Computed values

compound  case  method  remark  IR intensity per cell from the dynamic dipole normal to the surface [km/mol]
α-cristobalite SiO2(101) with 4.9 single silanols per nm²  band of the bend of SH bonded to Hf (mixed with the torsion of OH bonded to Si; one mode per cell) at the reacting site after the step O-HfBr3* + H2S → O-HfBr2(SH)* + HBr (earlier: HfBr4 binds at O-H and loses Br as HBr), 1.6 nm² cell  r2SCAN+rVV10  not checked against measurements; the product may have lower forms  0.3